Crystal  Case  Method  Remark  Result
bare TiN(100)  reaction Ru(acac)2(CO)2 → C12H13O6Ru* + H* (by C-H scission, with the H going to the surface's N; Ru(acac)2(CO)2 = bis(acetylacetonato)dicarbonylruthenium), 1.78 nm² cell, gas at 10 Pa  transition-state theory on r2SCAN+rVV10  this method missed its lab check on sticking probabilities  log10 of the reverse rate constant in s⁻¹ (250 °C) 7.5
bare copper(111)  reaction Ru(dmpd)2 → C14H21Ru* + H* (by C-H scission; Ru(dmpd)2 = bis(2,4-dimethylpentadienyl)ruthenium) at a full inhibitor layer of aniline (bound by aniline → C6H6N* + ½ H2; 5.4 per nm²), less one molecule per cell,, supercell area 1.48 nm², p_gas = 10 Pa  transition-state theory on optB88-vdW//r2SCAN+rVV10  not checked against measurements; a product has no bond to the surface, and might desorb; with estimated vibrations  log10 of the reverse rate constant in s⁻¹ (250 °C) -3.2
rutile SnO2(110) bearing 4.7 on-top (terminal) OH and 4.7 bridging OH per square nanometre  reaction O-H* + RuO4 → O-RuO3(OH)*, supercell area 1.29 nm², p_gas = 10 Pa  transition-state theory on r2SCAN+rVV10  this method missed its lab check on sticking probabilities; includes a surface proton's move; sensitive to the slab's thickness; the product is barely a minimum  log10 of the reverse rate constant in s⁻¹ (250 °C) 12.8
wurtzite CoO(0001) with 5.7 bridging OH per nm² (a model of cobalt's native oxide)  reaction [C4H9O3P]H* + MoCl5 → [C4H9O3P]MoCl4* + HCl at a full inhibitor layer of butylphosphonic acid (bound by BuPO3H2 → PC4H10O3* + H*; 2.8 per nm²), 1.40 nm² cell, gas at 10 Pa  transition-state theory on rev-vdW-DF2//r2SCAN+rVV10  not checked against measurements; a chelated product may be lower; an unconfirmed saddle; its electronic state is in doubt; this method nearly closes the oxide's gap; with estimated vibrations  log10 of the reverse rate constant in s⁻¹ (400 °C) 12.8